tetragonal Ag₄Sn (space group I4/m) | r²SCAN | average Bader volume of Ag: 18.0 Å³ | average Bader volume of Sn: 20.4 Å³
monoclinic Fr₂K₄Fe₂O₅ (space group C2/m) | r2SCAN+U shifted to the HSE06 gap | zero-frequency electronic refractive index: 1.85 | optical permittivity ε_opt: 3.43 | refractive index at a wavelength of 589 nm: 1.92 | birefringence Δn at long wavelengths: 0.049 | 589 nm birefringence: 0.073 | Abbe number V_d: 15
monoclinic Rb₃BAs₂ (space group C2/c) | r2SCAN+rVV10 shifted to the HSE06 gap | refractive index along the b axis at 589 nm: 2.09 | index of refraction at 589 nm for light polarized 51° from the c-axis: 2.09 | refractive index n at 30° from [100] (λ = 589 nm): 3.16
C11H10Br2N4 (space group C2/c) | r2SCAN+rVV10 | E_above_hull: 301 meV per atom | cohesive energy E_c: 4.83 eV atom⁻¹ | ρ_calc: 1.99 g/cm3